PBEsol on HSE06 geometries run on wurtzite AlN (P63mc), B on Al's site next to Hf on Al's site, charge 0, spin 1/2, about C1 symmetry, nucleus: Al with 4 N at 1.85 to 1.90 Å, 3.26 Å from the atom with the most spin finished: e²qQ/h of ²⁷Al = 2.32 MHz, spin-up minus spin-down electron count in the atom's Voronoi cell = 0.014 electrons
DFT-HSE06 run on α-Al2O3, zirconium–magnesium complex (Zr_Al–Mg_Al), charge +1, spin 1/2, about C1 symmetry, nucleus: Al with 6 O at 1.85 to 1.96 Å, 1.94 Å from the atom with the most spin finished: e²qQ/h of ²⁷Al = 4.10 MHz, η_Q = 0.77, spin-up minus spin-down electron count in the atom's Voronoi cell = -0.004 electrons, s-projected spin magnetization within the atom's PAW sphere = -0.002 electrons, site-projected net spin of p character (PAW sphere) = -0.003 electrons, N_d↑ − N_d↓ in the atom's PAW sphere = -0.001 electrons